First-principles data

Calculations on O/Os/Os/Nb(110) with PET-MAD (a learned potential) yield a O adsorption energy at 1/4 ML of -5.25 eV, a O adsorption energy from 1/4 to 1/2 ML of -3.51 eV, a O adsorption energy from 1/2 to 1 ML of -2.08 eV and a upright O vibration at 1/4 ML of 386 cm⁻¹.
Calculations on O hopping along Pb(for Si⁰)-Si³⁺-CH2(for O) at a Si(111)/SiO2 interface, model A (entry 45: Si-Si 2.36 Å, Si-O-Si 141°) with PET-MAD (a learned potential) yield an energy change in the hop of 1.05 eV and a migration barrier of 3.63 eV.